HSE06 ΔSCF on r2SCAN+rVV10 geometries run on silanol-terminated SiO2 (α-cristobalite, (101) face) with 4.9 single ≡Si–OH sites per nm², Cl atom (in C2H5Cl2HfO2; bonded to Hf; one of 2 alike) of the adsorbed product of the step O-HfCl3* + glycol → O-HfCl2(OCH2CH2OH)* + HCl (earlier: HfCl4 binds at O-H and loses Cl as HCl), adsorbate coverage of 0.61 per nm² (remark: not checked against measurements; the product may have lower forms) finished: core-level Cl 2p3/2 binding-energy shift (relative to Cl bonded to Hf in gaseous HfCl4) = -1.51 eV